First-principles data

- ZnCdTi4O10 (space group Amm2): DFT (r2SCAN) energy of formation -2.77 eV/atom
- rhombohedral Hg₄SSe₂Te (space group R3m, no. 160): DFT (r2SCAN) energy of formation -0.21 eV/atom
- monoclinic La₂YRh₃C₆ (space group C2, no. 5): SevenNet-l3i5 (machine-learned potential) energy of formation -0.39 eV/atom
- hexagonal HfZr₅N₆ (space group P6̄m2, no. 187): optB86b-vdW energy of formation -1.95 eV/atom
- hexagonal V₄NiGaC₂ (space group P6̄m2, no. 187): hybrid DFT (HSE06) energy of formation -0.51 eV/atom
- tetragonal TiVGe (space group P4/nmm, no. 129): WC (remark: doubtful: it includes the strain energy of another functional's geometry) energy of formation -0.61 eV/atom
- TiNbN2 (space group Pmma): SCAN energy of formation -1.51 eV/atom
- tetragonal Hf₂Al (space group I4/mmm, no. 139): DFT (r2SCAN) energy of formation -0.29 eV/atom